First-principles data

beta-Ga2Se3 [Cc] | r²SCAN | shortest bond length from Ga to its first coordination sphere: 2.336 Å | maximum first-shell Ga–neighbour separation r_max: 2.470 Å